First-principles data

formula & space group & system & lab value & functional & remark & result \\
\hline
orthorhombic Ga2Se3 & Imm2 & - & Ga2Se3 (phase not stated): band gap 1.9 eV & vdW-DF-cx & - & calculated energy band gap 0.48 eV \\
HgGeS & Cmc2₁ & - & - & r2SCAN+rVV10 & - & volume per atom 24.4 Å³/atom \\
Na₂PO₃ & C2/m & - & - & HSE06 & - & calculated direct gap Eg^dir 6.75 eV \\
MgRh2PdBi2 & Cmmm & - & - & r2SCAN & - & volume per atom 21.0 Å³/atom \\
Sr₄TiTa₃O₁₂ & Cmmm & (110) slab & - & r2SCAN & - & surface energy 1.37 J m⁻² \\
Cs₅TlSc₂(BO₃)₄ & P3̄m1 & (011̄4) slab & - & r2SCAN & - & surface energy 0.33 J m⁻² \\
(NO)₂(B₂F₇)(BF₄) & C2 & - & - & BSE on r2SCAN & - & O K-edge linear dichroism 12.77 Mb; BSE core-exciton binding energy of the first O K-edge peak 8.0 eV \\
KCuMgSiS₄ & Pc & - & - & r2SCAN & - & volume per atom 22.0 Å³/atom \\
ZrSn₂O₆ & Pmn2₁ & temperature: 300 & - & HSE06 & - & c-axis lattice thermal conductivity at 300 K from the Boltzmann transport equation with HSE06 22.47 W/m-K \\
LiCaN & Pnma & no spin & - & r2SCAN & - & volumetric mass density 2.40 g/cm3; E_coh 3.57 eV per atom \\
InSb₃S₆ & C2/m & - & - & r2SCAN+rVV10 & without LO-TO splitting & highest phonon wavenumber at q = 0 (without LO–TO splitting) 287 1/cm \\
MgPd₂PtAl₂ & Pmc2₁ & - & - & r2SCAN & - & volumetric mass density 9.16 g/cm3; energy above the convex hull of competing phases 21 meV/atom; E_coh 4.71 eV per atom; total density of states (TDOS) at EF 0.33 per eV per atom \\